With PBEsol + Kubo-Greenwood, we obtain for Zn randomly substituted for Ir in Ir (Fm$\bar{3}$m, no. 225) (concentration of 12.0 per 100 host sites, no thermal vibrations, isotropic average) a residual electrical resistivity of 48.7 μΩ cm and a residual resistivity per unit defect concentration of 4.1 μΩ cm per % of sites.
With PBEsol ΔSCF on r2SCAN+rVV10 geometries, we obtain for a C atom (in CF2; bonded to 2 F, and to 2 Ta of the surface) of reacted CF3 (split into CF2 (on Ta) and F (on Ta)) on bare cubic TaN(100), distorted (coverage 0.65 per nm²) (remark: its lab check passed, but had no case like this; the thin slab distorts; the surface is metastable, as it has a lower form; the slab is probably too thin, so it may be 0.4 eV off; other products may be lower) a C 1s core-level binding energy relative to E$_{F}$ (calibrated against one experimental peak) of 286.08 eV.
Calculations on an O atom (bonded to 2 In and 2 Zn; 3.31 Å from the defect) at an O vacancy holding two H (charge +2; as one H on metal and a hydroxyl; the missing O was bonded to 2 In and 2 Zn; nearest metals In at 1.9 Å, Zn at 2.1 Å, Zn at 2.2 Å, Ga at 3.1 Å and In at 3.2 Å) in In-Ga-Zn oxide (amorphous, 1:1:4 metal atomic ratio) with DFT (r2SCAN) (remark: such values missed their lab check; a learned potential made the glass) yield a ¹⁷O quadrupolar coupling constant C_Q of -2.16 MHz and an EFG asymmetry parameter η of 0.30.
With hybrid DFT (HSE06), we obtain for interstitial O near the interface of SiO2 on Si(111) (2.9 Å into the amorphous SiO2 from interface 1, bonded to 1 O + 1 Si at charge 0, bonded to 2 Si at charge -2) (remark: one site in one model) a total spin magnetic moment (q = 0) of 0.00 μB, a nearest-neighbor distance of the O atom, to O, charge state 0 of 1.447 angstrom and an IAO atomic charge of O for the defect in charge state 0 of -0.48 e.
Calculations on one O atom on free-standing graphene with a Stone-Wales defect with rev-vdW-DF2 on r2SCAN+rVV10 geometries (remark: barely checked against measurements) yield a BE at the most stable site (vs. gas-phase atom, positive if bound) of 3.72 eV, a ΔE relative to ½ O$_{2}$, deepest site of -0.66 eV and a change in adsorption energy from the pristine sheet to the deepest site, negative if more strongly bound of -1.54 eV.
With hybrid DFT (HSE06), we obtain for an interstitial magnesium atom (Mg$_\text{i}$) in Al$_{3}$InP$_{4}$ (P$\bar{4}$3m, no. 215) (ordered compound, μ$_{i}$ set to the pure elements) (remark: a lower state may be missing; not checked against measurements) a defect formation enthalpy with the Fermi energy at midgap of 1.12 eV, a stable charge state q at midgap E$_{F}$ of 2 e, an E$_{f}$(q = +2, E$_{F}$ = E$_{VBM}$) of -1.28 eV and an E$_{f}$(q = +1, E$_{F}$ = E$_{VBM}$) of 0.83 eV.
Calculations on a Ga atom (bonded to 4 O and 1 H; to 4 O without the defect; 1.75 Å from the defect) at interstitial H (charge -1; as H on metal; nearest metals Zn at 1.6 Å, Ga at 1.7 Å, Ga at 3.0 Å, Ga at 3.1 Å and Ga at 3.6 Å) in amorphous ternary oxide containing gallium and zinc in a mole ratio of 5 to 1 with LAK on r2SCAN geometries (remark: such values missed their lab check; a learned potential made the glass; usually not the lowest form at this charge) yield a C_Q(⁷¹Ga) of -23.3 MHz.
With DFT-PBEsol, we obtain for the band of the bend of OH bonded to Ga and In (the higher in wavenumber of 2 such; one mode per cell) at the reacting site after the step O-MoO2Cl* + H2O → O-MoO2(OH)* + HCl (earlier: MoO2Cl2 binds at O-H and loses Cl as HCl) on a-InGaZnO$_{4}$ (6.9 OH/nm²) (cell covering 1.2 square nanometres) (remark: not checked against measurements; one small patch, and a learned potential made the glass; the product may have lower forms; rough, from few k-points) an in-plane IR intensity per cell (x + y) of 290 km/mol.
With rev-vdW-DF2, we obtain for an ordered monolayer of the phosphonic acid C8H19O3P (R-PO(OH)2 → RPO3* + H2, R = octyl) on bare Ag(111) (4.63 molecules per nm², 1 per cell) (remark: not checked against measurements) an energy change per molecule on reaction of the gas with the uncoated surface (negative if energy is released) of -0.15 eV, a reaction energy per unit area relative to the uncoated surface and gas-phase molecules (negative = favorable) of -0.7 eV/nm² and a bare-substrate work function of 4.77 eV.
With DFT (r2SCAN), we obtain for an In atom (with a share of the trapped electrons; neighbours O at 2.08, 2.18 and 2.22 Å; nearest metal Zn at 2.97 Å; 5.04 Å from the defect) at an O vacancy holding one H (charge -1; as H on metal; the missing O was bonded to 1 In and 2 Zn; nearest metals Zn at 1.7 Å, Zn at 1.9 Å, In at 2.1 Å, Zn at 3.3 Å and Zn at 3.5 Å) in amorphous ternary oxide containing indium and zinc in a mole ratio of 1 to 1 (remark: not checked against measurements; a learned potential made the glass; it may ionize in a larger cell; metals trap two of the electrons, and in HSE06 such forms are almost never as stable as charge +1; without the cell's charged background, about 0.2 eV higher per unit of positive charge; with the core hole its sign may differ) a ΔE$_{B}$(In 1s, initial state) with respect to the pristine-film In average of -0.05 eV and an In 1s binding energy shift in the initial-state approximation, relative to the same atom without the defect of -0.15 eV.
Calculations on interstitial Mg in diamond cubic Si (Fd-3m) (charge +1, spin 1/2, about Td symmetry, nucleus: Si with 4 Si at 2.34 to 2.44 Å and 1 Mg at 2.50 Å, 2.5 Å from the atom with the most spin, mean of 4 alike) with PBEsol on HSE06 geometries (remark: probably depends on the cell's size; sensitive to the k-mesh) yield a ∫(ρ↑ − ρ↓) dV over the atom's Voronoi cell of 0.015 electrons.
Calculations on an O atom (bonded to 4 In; 3.10 Å from the defect) at an O vacancy holding one H (charge -1; as H on metal; the missing O was bonded to 3 In and 1 Zn; nearest metals In at 2.2 Å, In at 2.2 Å, Zn at 2.3 Å, In at 2.3 Å and In at 3.1 Å) in amorphous ternary oxide containing indium and zinc in a mole ratio of 1 to 2 with DFT (r2SCAN) (remark: such values missed their lab check; a learned potential made the glass; it may ionize in a larger cell; metals trap two of the electrons, and in HSE06 such forms are almost never as stable as charge +1) yield a ¹⁷O quadrupolar coupling constant C_Q of 4.63 MHz and an EFG asymmetry parameter η of 0.23.
With DFT (r2SCAN), we obtain for polar orthorhombic (Pca21) HfO2 with Sc on 6.25% of the cation sites and H on 3.12% of the anion sites (stress-free, one quasi-random Hf30Sc2O62H2 cell, uniform polarization reversal with oxygen crossing the cation planes, through Pbcm) (remark: the same calculation in r2SCAN+rVV10 missed its lab check; real films switch at far lower fields) a forward-switching intrinsic E$_{c}$, from the steepest gradient of the energy–polarization path of 17.7 MV/cm and an intrinsic E$_{c}$ from the steepest slope of the path (backward) of 17.7 MV/cm.
With RPBE//r2SCAN+rVV10, we obtain for bare hexagonal La$_{2}$O$_{3}$(0001) after exchange of 1.7 O/nm², each for 2 F (simulation cell with a 1.20 nm² cross-section parallel to the surface) a surface-modification-induced change in vacuum level relative to the electrostatic potential at the slab center of 0.22 eV.
With HSE06-D3(BJ)//r2SCAN+rVV10, we obtain for the reaction Pd(Me2amd)* + Cl* → Pd vacancy + PdCl(Me2amd)(g) (Me2amd = N,N'-dimethylacetamidinate) at a top Pd atom (originally bonded to 4 Cl) on (110) face of alpha-PdCl$_{2}$ (simulation cell with a 1.55 nm² cross-section parallel to the surface) (remark: not checked against measurements) a desorption energy of the volatile etch product of 4.48 eV.
Calculations on Cu(acac) + HCl → CuH(acac)Cl (oxidative addition, gas phase) (acac: acetylacetonate) with PBE0-D3(BJ) on a saddle from the learned potential OrbMol-v2 (remark: not checked against measurements; DFT didn't confirm this saddle) yield an E(TS) − E(separated reactants), triplet path of 157.0 kJ/mol.